First-principles data

## amorphous In-Ga-Zn oxide (In:Ga:Zn = 5:1:6), O atom (of those within 4 Å) whose 1s level changes most at interstitial H (charge -1)
r2SCAN results
remark: such values missed their lab check; a learned potential made the glass; some sites include a lasting rearrangement of the glass; most sites probably have a lower form
size of the quadrupole coupling C_Q of ¹⁷O (mean over 28 sites): 3.19 MHz
size of the quadrupole coupling C_Q of ¹⁷O (lowest of 28 sites): 1.14 MHz
size of the quadrupole coupling C_Q of ¹⁷O (highest of 28 sites): 5.50 MHz
scatter (1σ) of the size of the quadrupole coupling C_Q of ¹⁷O (over 28 sites): 1.16 MHz
size of the quadrupole coupling C_Q of ¹⁷O (mean over the 5 sites where it's bonded to 1 In and 3 Zn): 2.59 MHz

## amorphous In-Ga-Zn-O (In:Ga:Zn = 10:1:1), O atom (of those within 4 Å) whose 1s level changes most at an O vacancy holding two H (charge 0)
HSE06 on r²SCAN geometries results
remark: such values missed their lab check; a learned potential made the glass; some sites include a lasting rearrangement of the glass
size of the quadrupole coupling C_Q of ¹⁷O (mean over 7 sites): 3.42 MHz
size of the quadrupole coupling C_Q of ¹⁷O (lowest of 7 sites): 1.90 MHz
size of the quadrupole coupling C_Q of ¹⁷O (highest of 7 sites): 6.52 MHz
scatter (1σ) of the size of the quadrupole coupling C_Q of ¹⁷O (over 7 sites): 1.79 MHz

## amorphous In-Zn mixed oxide with a molar In-to-Zn ratio of 1:5, hydroxyl's O at interstitial H (charge -1; with two electrons trapped on metals)
HSE06 on r²SCAN geometries results
remark: such values missed their lab check; a learned potential made the glass; most sites may ionize in a larger cell; some sites include a lasting rearrangement of the glass; most sites are probably less stable than at charge +1
size of the quadrupole coupling C_Q of ¹⁷O (mean over the 11 sites where it's bonded to 3 Zn): 5.13 MHz

## In₂O₃ with an amorphous structure, O atom (of those within 4 Å) whose 1s level changes most at an O vacancy (charge 0)
LAK on r²SCAN geometries results
remark: such values missed their lab check; a learned potential made the glass; most sites may ionize in a larger cell; some sites aren't minima in HSE06; some sites include a lasting rearrangement of the glass
size of the quadrupole coupling C_Q of ¹⁷O (mean over 21 sites): 3.23 MHz
size of the quadrupole coupling C_Q of ¹⁷O (lowest of 21 sites): 1.19 MHz
size of the quadrupole coupling C_Q of ¹⁷O (highest of 21 sites): 5.45 MHz
scatter (1σ) of the size of the quadrupole coupling C_Q of ¹⁷O (over 21 sites): 1.27 MHz
size of the quadrupole coupling C_Q of ¹⁷O (mean over the 8 sites where it's bonded to 3 In): 4.48 MHz
size of the quadrupole coupling C_Q of ¹⁷O (mean over the 13 sites where it's bonded to 4 In): 2.46 MHz

## amorphous Ga-Zn mixed oxide with a molar Ga-to-Zn ratio of 1:1, O atom (of those within 4 Å) whose 1s level changes most at interstitial H (charge -1)
HSE06 on r²SCAN geometries results
remark: such values missed their lab check; a learned potential made the glass; some sites aren't minima in HSE06; some sites include a lasting rearrangement of the glass; most sites probably have a lower form
size of the quadrupole coupling C_Q of ¹⁷O (mean over the 8 sites where it's bonded to 1 Ga and 2 Zn): 4.40 MHz
size of the quadrupole coupling C_Q of ¹⁷O (mean over the 6 sites where it's bonded to 1 Ga and 3 Zn): 3.43 MHz

## amorphous In-Ga oxide (In:Ga = 1:1), O atom (of those within 4 Å) whose 1s level changes most at an O vacancy holding one H (charge -1; with two electrons trapped on metals)
HSE06 on r²SCAN geometries results
remark: such values missed their lab check; a learned potential made the glass; some sites may ionize in a larger cell; some sites aren't minima in HSE06; some sites include a lasting rearrangement of the glass; most sites are probably less stable than at charge +1
size of the quadrupole coupling C_Q of ¹⁷O (mean over the 6 sites where it's bonded to 3 In and 1 Ga): 2.72 MHz
size of the quadrupole coupling C_Q of ¹⁷O (mean over the 8 sites where it's bonded to 1 In and 2 Ga): 5.09 MHz

## amorphous In-Ga-Zn-O (In:Ga:Zn = 5:1:3), O atom (of those within 4 Å) whose 1s level changes most at an O vacancy holding one H (charge +1)
LAK on r²SCAN geometries results
remark: such values missed their lab check; a learned potential made the glass; some sites aren't minima in HSE06; some sites include a lasting rearrangement of the glass
size of the quadrupole coupling C_Q of ¹⁷O (mean over 18 sites): 3.14 MHz
size of the quadrupole coupling C_Q of ¹⁷O (lowest of 18 sites): 1.24 MHz
size of the quadrupole coupling C_Q of ¹⁷O (highest of 18 sites): 5.31 MHz
scatter (1σ) of the size of the quadrupole coupling C_Q of ¹⁷O (over 18 sites): 1.21 MHz
size of the quadrupole coupling C_Q of ¹⁷O (mean over the 4 sites where it's bonded to 3 In and 1 Zn): 2.04 MHz

## amorphous In-Zn oxide (In:Zn = 1:3), O atom (of those within 4 Å) whose 1s level changes most at an O vacancy (charge +2)
r2SCAN results
remark: such values missed their lab check; a learned potential made the glass; some sites include a lasting rearrangement of the glass
size of the quadrupole coupling C_Q of ¹⁷O (mean over 34 sites): 2.71 MHz
size of the quadrupole coupling C_Q of ¹⁷O (lowest of 34 sites): 1.31 MHz
size of the quadrupole coupling C_Q of ¹⁷O (highest of 34 sites): 4.96 MHz
scatter (1σ) of the size of the quadrupole coupling C_Q of ¹⁷O (over 34 sites): 0.80 MHz
size of the quadrupole coupling C_Q of ¹⁷O (mean over the 8 sites where it's bonded to 2 In and 2 Zn): 2.64 MHz
size of the quadrupole coupling C_Q of ¹⁷O (mean over the 14 sites where it's bonded to 1 In and 3 Zn): 2.38 MHz

## amorphous In-Zn mixed oxide with a molar In-to-Zn ratio of 2:1, O atom (of those within 4 Å) whose 1s level changes most at an O vacancy holding one H (charge -1; with two electrons trapped on metals)
r2SCAN results
remark: such values missed their lab check; a learned potential made the glass; most sites may ionize in a larger cell; some sites aren't minima in HSE06; some sites include a lasting rearrangement of the glass; most sites are probably less stable than at charge +1
size of the quadrupole coupling C_Q of ¹⁷O (mean over the 3 sites where it's bonded to 3 In and 1 Zn): 2.32 MHz
size of the quadrupole coupling C_Q of ¹⁷O (mean over the 5 sites where it's bonded to 4 In): 2.34 MHz